First-principles data

r2SCAN+rVV10 on r2SCAN geometries predicts that one impact of a neutral 25 eV Ar atom on bare Si(111), with adatoms and rest atoms (2×2) (incident along the normal, on a line that passes 1.28 Å from Si 1.3 Å below the top and 1.35 Å from Si 1.8 Å below the top, slab at 0 K, at the moment of the greatest force on the projectile) (remark: not checked against measurements; one trajectory, not a mean) has a relative potential energy (reference: substrate at rest, projectile far from the surface) of 9.65 eV.

r2SCAN meta-GGA predicts that one impact of a neutral 25 eV Ar atom on initially bare monoclinic HfO2(-111), after adding 10.7 HF per nm² (incident along the normal, on a line that passes 1.26 Å from H 0.3 Å below the top and 1.79 Å from F 0.2 Å below the top, slab at 0 K, at the moment of the greatest force on the projectile) (remark: not checked against measurements; one trajectory, not a mean) has a relative potential energy (reference: substrate at rest, projectile far from the surface) of 9.59 eV.